Calculated properties

At the r²SCAN on HSE06 geometries level, Ta(Al) in sapphire (Al₂O₃) (charge -1, spin 3/2, about C3 symmetry, nucleus: Al with 6 O at 1.81 to 1.98 Å, 3.55 Å from the atom with the most spin, mean of 3 alike) shows a ²⁷Al nuclear quadrupole coupling constant (NQCC) of -4.25 MHz and a spin density integrated over the atom's Voronoi cell of 0.005 electrons.
According to PBEsol on HSE06 geometries, a nearest-neighbor Ga(Al)–Ca(Al) pair in wurtzite AlN (#186) (charge 0, spin 1/2, about C1 symmetry, nucleus: Al with 4 N at 1.87 to 1.90 Å, 4.51 Å from the atom with the most spin) has a ²⁷Al nuclear quadrupole coupling constant (NQCC) of -2.22 MHz and a spin density integrated over the atom's Voronoi cell of 0.005 electrons.
According to DD-PBE0 on HSE06 geometries, a nearest-neighbor N(B)–Al(B) pair in hexagonal BN (at the measured lattice, charge -1, spin 1/2, about C1 symmetry, nucleus: Al with 3 N at 1.80 Å, part of the defect, 2.41 Å from the atom with the most spin) (remark: this charge is never the stable one; a lower, rearranged state exists) has a ²⁷Al nuclear quadrupole coupling constant (NQCC) of 6.77 MHz and a spin density integrated over the atom's Voronoi cell of 0.251 electrons.
According to PBEsol on HSE06 geometries, a nearest-neighbor Liᵢ–Al(Si) pair in alpha-quartz SiO₂ (charge -1, spin 1/2, about C1 symmetry, nucleus: Al with 4 O at 1.70 to 1.76 Å and 1 Li at 2.56 Å, part of the defect, 5.06 Å from the atom with the most spin) (remark: this charge is never the stable one; the sign means little, as η is near 1) has a ²⁷Al nuclear quadrupole coupling constant (NQCC) of 7.55 MHz.
According to r²SCAN on HSE06 geometries, Al(Si) in ZrSiO₄ (#141) (charge +1, spin 1, about C2 symmetry, nucleus: Al with 4 O at 1.68 to 1.79 Å, part of the defect, 1.79 Å from the atom with the most spin) (remark: a lower, rearranged state exists) has a ²⁷Al nuclear quadrupole coupling constant (NQCC) of -17.5 MHz and a spin density integrated over the atom's Voronoi cell of -0.010 electrons.
At the r²SCAN on HSE06 geometries level, a nearest-neighbor Mo(In)–Al(In) pair in bixbyite In₂O₃ (#206) (charge +1, spin 1, on the In site with 6 O at a mean 2.18 Å and the In site with 6 O at a mean 2.19 Å, about C1 symmetry, nucleus: Al with 6 O at 1.94 to 2.15 Å, part of the defect, 3.3 Å from the atom with the most spin) shows a ²⁷Al nuclear quadrupole coupling constant (NQCC) of 4.66 MHz and a spin density integrated over the atom's Voronoi cell of 0.007 electrons.